| compound | space group | theory | result |
|---|---|---|---|
| LiHgI | Cmcm | r2SCAN+rVV10 | electron effective mass along the a axis 0.27 m_e; m_e*[001] 1.0 m_e |
| Sc₂Pt₃ | Fdd2 | r²SCAN | unscreened intraband plasma energy 2.63 eV; minimum unscreened plasma energy over polarizations 2.51 eV; energy of the lowest-lying plasmon 11.83 eV; opaque-surface solar absorptance α_sol 43 %; light transmittance τ_v of a 10 nm layer 18 %; width of the photon-energy range with hyperbolic dispersion 0.00 eV |